{"compound": "orthorhombic intermetallic YSc2Zn", "space_group": "Immm", "method": "r²SCAN", "electronic density of states at the Fermi level N(E_F) [per eV per atom]": 1.06}
{"compound": "Sc2ZrIr2", "space_group": "P-3m1", "method": "r²SCAN", "electronic density of states at the Fermi level N(E_F) [per eV per atom]": 0.53}
{"compound": "Co3Sn2Se2", "space_group": "R-3m", "method": "r²SCAN", "electronic density of states at the Fermi level N(E_F) [per eV per atom]": 0.31}
{"compound": "Ba2ScPd3Sb4", "space_group": "P-4m2", "method": "r²SCAN+rVV10", "electronic density of states at the Fermi level N(E_F) [per eV per atom]": 0.34}
{"compound": "orthorhombic Ta3NbC4 (tantalum niobium carbide)", "space_group": "Cmmm", "method": "r²SCAN", "electronic density of states at the Fermi level N(E_F) [per eV per atom]": 0.31}
{"compound": "cubic intermetallic YScZn4", "space_group": "F-43m", "method": "r²SCAN", "electronic density of states at the Fermi level N(E_F) [per eV per atom]": 0.64}
{"compound": "orthorhombic intermetallic Sr4PdBi8", "space_group": "Pmm2", "method": "r²SCAN+rVV10", "electronic density of states at the Fermi level N(E_F) [per eV per atom]": 0.35}
{"compound": "hexagonal intermetallic Au2In3", "space_group": "P63/mmc", "method": "r²SCAN", "electronic density of states at the Fermi level N(E_F) [per eV per atom]": 0.36}